DFT results

crystal  symmetry  theory  result
Cs$_2$BaI$_4$ (cesium barium iodide)  C2/m  r2SCAN+rVV10  Ba quadrupolar coupling magnitude 28.1 MHz; highest-frequency Ba NQR line 14.1 MHz
SrMgPtAg  R3m  r²SCAN  Mg quadrupolar coupling magnitude 12.9 MHz; highest-frequency Mg NQR line 3.86 MHz; electric field gradient V$_{zz}$ at Ag 8.25 ×10²¹ V/m²; (V$_{xx}$ − V$_{yy}$)/V$_{zz}$ at the Ag site 0.00
intermetallic La$_2$Zn$_{15}$Ga$_2$  R$\bar{3}$m  r²SCAN  Ga quadrupolar coupling magnitude 25.9 MHz; highest-frequency Ga NQR line 13.0 MHz
BaGa$_2$Se$_4$ (barium gallium selenide)  I422  r2SCAN+rVV10  Ga quadrupolar coupling magnitude 5.22 MHz; highest-frequency Ga NQR line 2.85 MHz; electric field gradient V$_{zz}$ at Se -22.3 ×10²¹ V/m²; (V$_{xx}$ − V$_{yy}$)/V$_{zz}$ at the Se site 0.37
C$_{22}$H$_{15}$NOS  P$\bar{1}$  r2SCAN+rVV10  N quadrupolar coupling magnitude 3.58 MHz; highest-frequency N NQR line 2.99 MHz; electric field gradient V$_{zz}$ at S 17.3 ×10²¹ V/m²; (V$_{xx}$ − V$_{yy}$)/V$_{zz}$ at the S site 0.85; S quadrupolar coupling magnitude 29.0 MHz; highest-frequency S NQR line 16.1 MHz
Ba$_3$LaTi$_4$O$_{12}$ (barium lanthanum titanium oxide)  P4/mmm  r2SCAN+U  Ti quadrupolar coupling magnitude 4.70 MHz; highest-frequency Ti NQR line 0.999 MHz
TaHSeS  R3m  r2SCAN+rVV10  H quadrupolar coupling magnitude 0.060 MHz; highest-frequency H NQR line 0.045 MHz; electric field gradient V$_{zz}$ at Se -2.18 ×10²¹ V/m²; (V$_{xx}$ − V$_{yy}$)/V$_{zz}$ at the Se site 0.00; electric field gradient V$_{zz}$ at S -1.97 ×10²¹ V/m²; (V$_{xx}$ − V$_{yy}$)/V$_{zz}$ at the S site 0.00
intermetallic LaPd$_4$Ga$_2$  P4$_2$/mnm  r²SCAN  Pd quadrupolar coupling magnitude 69.0 MHz; highest-frequency Pd NQR line 20.5 MHz; electric field gradient V$_{zz}$ at Ga 6.17 ×10²¹ V/m²; (V$_{xx}$ − V$_{yy}$)/V$_{zz}$ at the Ga site 0.08; Ga quadrupolar coupling magnitude 25.5 MHz; highest-frequency Ga NQR line 12.8 MHz